First-principles data

We ran r²SCAN+rVV10 on Fr4HfSe4 (space group I-42m) and found that its electrons per atom (filled shells, Hf 5d) is 2.8, its electrons per atom (filled shells, Se 4p) is 5.0 and its band centre from the valence band top (filled shells, Se 4p) is -0.96 eV.

We ran r²SCAN+rVV10 on NpRb2S6U2 (space group C2/m) and found that its electrons per atom (filled shells, Np 5f) is 4.1, its band centre from the Fermi level (filled shells, Np 5f) is -1.09 eV, its electrons per atom (filled shells, S 3p) is 4.6 and its band centre from the Fermi level (filled shells, S 3p) is -3.52 eV.

We ran r²SCAN on La4NiSn3 (space group Pmm2) and found that its electrons per atom (filled shells, Sn 5s) is 1.3, its band centre from the Fermi level (filled shells, Sn 5s) is -7.28 eV, its electrons per atom (filled shells, Sn 5p) is 2.8 and its band centre from the Fermi level (filled shells, Sn 5p) is -2.04 eV.

We ran r²SCAN on Ag2GeO6Te (space group R3) and found that its electrons per atom (filled shells, Te 5s) is 0.8, its band centre from the valence band top (filled shells, Te 5s) is -10.61 eV, its electrons per atom (filled shells, Te 5p) is 1.3, its band centre from the valence band top (filled shells, Te 5p) is -6.30 eV, its electrons per atom (filled shells, O 2p) is 5.0 and its band centre from the valence band top (filled shells, O 2p) is -3.68 eV.

When GaLaSrZn (space group F-43m) is calculated with r²SCAN, the electrons per atom (filled shells, La 5d) is 2.5, the band centre from the Fermi level (filled shells, La 5d) is -1.88 eV, the electrons per atom (filled shells, La 4f) is 0.2, the band centre from the Fermi level (filled shells, La 4f) is -0.89 eV, the electrons per atom (filled shells, Zn 3d) is 10 and the band centre from the Fermi level (filled shells, Zn 3d) is -7.43 eV.

We ran r²SCAN on Sc2CrZrS6 (space group R3) and found that its electrons per atom (filled shells, Sc 3d) is 1.6, its electrons per atom (filled shells, Cr 3d) is 4.7, its band centre from the Fermi level (filled shells, Cr 3d) is -2.73 eV, its electrons per atom (filled shells, Zr 4d) is 2.6, its electrons per atom (filled shells, S 3p) is 4.8 and its band centre from the Fermi level (filled shells, S 3p) is -3.87 eV.

When AuGaZr6 (space group Pm-3) is calculated with r²SCAN, the electrons per atom (filled shells, Zr 4d) is 3.1, the band centre from the Fermi level (filled shells, Zr 4d) is -1.27 eV, the electrons per atom (filled shells, Au 5d) is 9.4, the band centre from the Fermi level (filled shells, Au 5d) is -5.06 eV, the electrons per atom (filled shells, Ga 4s) is 1.2 and the band centre from the Fermi level (filled shells, Ga 4s) is -6.61 eV.

When CeH5Mn (space group Cmcm) is calculated with r²SCAN, the electrons per atom (filled shells, Ce 5d) is 2.1, the band centre from the Fermi level (filled shells, Ce 5d) is -4.16 eV, the electrons per atom (filled shells, Ce 4f) is 1.1, the band centre from the Fermi level (filled shells, Ce 4f) is -0.68 eV, the electrons per atom (filled shells, Mn 3d) is 5.9 and the band centre from the Fermi level (filled shells, Mn 3d) is -1.80 eV.

When AlBaIn2 (space group Cmcm) is calculated with r²SCAN, the electrons per atom (filled shells, Ba 5p) is 5.9, the band centre from the Fermi level (filled shells, Ba 5p) is -14.18 eV, the electrons per atom (filled shells, In 5s) is 1.3, the band centre from the Fermi level (filled shells, In 5s) is -5.19 eV, the electrons per atom (filled shells, In 5p) is 2.2 and the band centre from the Fermi level (filled shells, In 5p) is -2.69 eV.

When Bi2FInS4 (space group C2/m) is calculated with r²SCAN, the electrons per atom (filled shells, In 5p) is 1.1, the band centre from the valence band top (filled shells, In 5p) is -3.54 eV, the electrons per atom (filled shells, S 3p) is 4.6, the band centre from the valence band top (filled shells, S 3p) is -1.95 eV, the electrons per atom (filled shells, F 2p) is 5.7 and the band centre from the valence band top (filled shells, F 2p) is -2.92 eV.

When AlGaMnSe4 (space group I-4) is calculated with r²SCAN+rVV10, the electrons per atom (filled shells, Mn 3d) is 5.3, the band centre from the valence band top (filled shells, Mn 3d) is -2.56 eV, the electrons per atom (filled shells, Ga 4s) is 1.0, the band centre from the valence band top (filled shells, Ga 4s) is -7.16 eV, the electrons per atom (filled shells, Ga 4p) is 1.7 and the electrons per atom (filled shells, Al 3p) is 1.7.

We ran r²SCAN on Sc5Co4Ni (space group P4/mmm) and found that its electrons per atom (filled shells, Sc 3d) is 2.0, its band centre from the Fermi level (filled shells, Sc 3d) is -1.76 eV, its electrons per atom (filled shells, Co 3d) is 7.9, its band centre from the Fermi level (filled shells, Co 3d) is -1.64 eV, its electrons per atom (filled shells, Ni 3d) is 8.9 and its band centre from the Fermi level (filled shells, Ni 3d) is -2.01 eV.